Q: What does transition-state theory on r2SCAN+rVV10 give for the reaction O-H* + Mo(NMe2)4 → O-Mo(NMe2)3* + HNMe2 (Mo(NMe2)4 = tetrakis(dimethylamido)molybdenum) at a full inhibitor layer of bis(dimethylamino)dimethylsilane (bound by SiMe2(NMe2)2 + H* → SiC4H12N* + C2H7N; 1.8 per nm²), less one molecule per cell, on a-Al2O3 with an OH site density of 7.2 sites/nm² (supercell area 1.11 nm², p_gas = 10 Pa) (remark: not checked against measurements; an unconfirmed saddle; one patch of a glass that a learned potential made; the slab has a lower form; with estimated vibrations)?
A: The log10 of the reverse rate constant in s⁻¹ (250 °C) is 5.3 and the log10 of the reaction probability per collision (250 °C) is -2.0.

Task: estimate the LAK on r2SCAN geometries result for an O atom (bonded to 3 In and 1 Zn at 2.09 to 2.30 Å) in amorphous In-Ga-Zn-O (In:Ga:Zn = 5:1:3) (undefected host, quenched structure no. 2) (remark: such values missed their lab check; a learned potential made the glass).
Answer: quadrupole coupling C_Q of ¹⁷O 3.48 MHz

Task: estimate the r2SCAN+rVV10//rev-vdW-DF2 result for conversion of surface-bound cyclo[C(CC)CHCHC(CH2)CHCH] to cyclo[C(CC)CHCHC(CH)CHCH] by O adatoms, with OH* as co-product, on Ru(0001) (remark: not checked against measurements).
Answer: reaction energy (each species adsorbed separately) 0.76 eV

Task: estimate the HSE06 (partly with r2SCAN force constants) + T-matrix and Boltzmann transport result for the Na interstitial in zinc-blende Ge0.5Si0.5 (ordered structure, +1 charge state, defect concentration 1×10²⁰ cm⁻³, electron-phonon scattering neglected) (remark: the same calculation in r2SCAN missed its lab check on dopants that give free carriers; the real, disordered material conducts heat much less well).
Answer: mean phonon-defect scattering rate from the force-constant change alone (0.5 THz) 0.0026 ns⁻¹, mean phonon-defect scattering rate from the force-constant change alone (1 THz) 0.045 ns⁻¹, mean phonon-defect scattering rate from the force-constant change alone (1.5 THz) 0.27 ns⁻¹, mean phonon-defect scattering rate from the force-constant change alone (2 THz) 1.2 ns⁻¹, mean phonon-defect scattering rate from the force-constant change alone (3 THz) 33 ns⁻¹ and mean phonon-defect scattering rate from the force-constant change alone (4 THz) 78 ns⁻¹

Q: What does HSE06 give for V_O near the a-HfO2/a-Al2O3 interface (d = 5.1 Å from interface 2 into a-Al2O3, local coordination 3 × Al) (remark: one site in one model; a metastable level; not converged with the cell's size; this method missed its lab check)?
A: The transition level above valence band of amorphous HfO2 (+1/0) is 3.29 eV, the transition level below conduction band of amorphous HfO2 (+1/0) is 2.26 eV, the transition level above valence band of amorphous Al2O3 (+1/0) is 3.25 eV and the transition level below conduction band of amorphous Al2O3 (+1/0) is 2.19 eV.

Q: What does HISS give for oxygen interstitial (O_i) in amorphous In-Zn oxide with In:Zn = 1:1 (at a site where it rests at charge 0 as a peroxide ion, with O bonded to Zn at 2.01 Å, Zn at 2.09 Å, In at 2.22 Å, and O bonded to In at 2.15 Å, In at 2.46 Å, Fermi level at the conduction band minimum, against ½O2) (remark: a learned potential made the glass; not checked against measurements, and a related check on crystals missed; one site in one model)?
A: The formation energy (charge 0) is 0.56 eV and the formation energy (charge -2) is -1.86 eV.

Task: estimate the transition-state theory on ωB97M-V//PBE0-D3(BJ) with Lindemann falloff result for the gas-phase reaction CH3NHCH2CH2N(CH3)CH3 → CH3N(CH3)CHCH2 + CH3NH2 (remark: this method missed its lab check on main-group rates).
Answer: log10 of the rate constant in s⁻¹ (300 °C, in 100 Pa of N2) -11.4

Q: What does ωB97M-V//ωB97X-D3(BJ) give for the gas-phase ligand exchange SiCl(CH3)3 + SiH2Cl2 → SiCl2(CH3)2 + SiH2ClCH3 (remark: not checked against measurements)?
A: The reaction enthalpy at 298 K is -12.6 kJ/mol, the Gibbs energy of reaction at 100 °C and 1 bar is -15.5 kJ/mol, the Gibbs energy of reaction at 200 °C and 1 bar is -16.3 kJ/mol, the Gibbs energy of reaction at 300 °C and 1 bar is -17.1 kJ/mol and the Gibbs energy of reaction at 400 °C and 1 bar is -17.9 kJ/mol.

Q: What does RPBE ΔSCF on r2SCAN+rVV10 geometries give for a C atom (bonded to 2 C and S) of intact adsorbed PhSH on bare, unpassivated (100) TiN (adsorption density 0.86 nm⁻²) (remark: its lab check passed, but had no case like this)?
A: The core-level C 1s binding energy (from the Fermi level, calibrated to one measured line) is 285.60 eV.

Task: estimate the r2SCAN+rVV10 result for wurtzite AlN with La on 8.33% of the cation sites ((0001) film at +2% biaxial strain, one quasi-random Al44La4N48 cell, single domain) (remark: not checked against measurements).
Answer: piezoelectric constant e33 1.92 C/m², piezoelectric constant e31 -0.48 C/m², piezoelectric constant e15 -0.30 C/m² and piezoelectric constant e31,f of a clamped film -1.17 C/m²

Task: estimate the scalar-relativistic Hartree-Fock result for an isolated neutral Zn–Cs atom pair (lowest electronic state found, relative to the separated-atom limit) (remark: not checked against measurements).
Answer: interaction energy (1.3 Å apart) 55.33 eV, interaction energy (1.4 Å apart) 39.04 eV, interaction energy (1.5 Å apart) 28.05 eV, interaction energy (1.6 Å apart) 20.53 eV, interaction energy (1.8 Å apart) 11.71 eV and interaction energy (2 Å apart) 7.122 eV

Q: What does LAK on r2SCAN geometries give for an O atom (bonded to 2 Ga and 1 Zn; 3.67 Å from the defect) at an O vacancy holding one H (charge -1; as H on metal; the missing O was bonded to 3 Ga; nearest metals Ga at 1.3 Å, Ga at 2.0 Å, Ga at 2.4 Å, Ga at 3.0 Å and Ga at 3.5 Å) in amorphous ternary oxide containing gallium and zinc in a mole ratio of 5 to 1 (remark: such values missed their lab check; a learned potential made the glass; metals trap two of the electrons, and in HSE06 such forms are almost never as stable as charge +1)?
A: The quadrupole coupling C_Q of ¹⁷O is 4.53 MHz.

Task: estimate the scalar-relativistic MP2 result for an isolated neutral Al–Fe atom pair (lowest-energy state found, zero impact parameter, as a function of c.m. collision energy) (remark: not checked against measurements).
Answer: distance of closest approach (at 100 eV) 0.881 Å, distance of closest approach (at 300 eV) 0.657 Å, distance of closest approach (at 1000 eV) 0.4381 Å and distance of closest approach (at 3000 eV) 0.2897 Å

Task: estimate the optB88-vdW//rev-vdW-DF2 result for Mo(C6H6) on the Si-terminated (110) surface of Mo3Si (remark: the same calculation in rev-vdW-DF2 missed its lab check).
Answer: formation energy (against Mo(s), CH4(g) and H2(g)) 5.21 eV

Task: estimate the HSE06 on r2SCAN geometries result for a Ga atom (bonded to 4 O; 3.27 Å from the defect) at an O vacancy holding one H (charge -1; as H on metal; the missing O was bonded to 3 In and 1 Ga; nearest metals Ga at 1.9 Å, In at 2.6 Å, In at 2.7 Å, In at 3.1 Å and Ga at 3.2 Å) in reduced-density amorphous InGaZnO4 (ρ = 5.53 g cm⁻³) (remark: such values missed their lab check; a learned potential made the glass; metals trap two of the electrons, and in HSE06 such forms are almost never as stable as charge +1; includes a lasting rearrangement of the glass).
Answer: quadrupole coupling C_Q of ⁷¹Ga -14.8 MHz

Task: estimate the harmonic transition-state theory on rev-vdW-DF2 result for the elementary step SiH2N(CH3)2* → N(CH3)2* + SiH2* on CoSi(100) with mixed Co/Si termination (remark: this method missed its lab check on barriers; further bonds break past the saddle).
Answer: log10 of the forward rate constant in s⁻¹ (200 °C) 1.3, log10 of the forward rate constant in s⁻¹ (300 °C) 3.6, log10 of the forward rate constant in s⁻¹ (400 °C) 5.3 and log10 of the backward rate constant in s⁻¹ (300 °C, per site at unit coverages) 5.4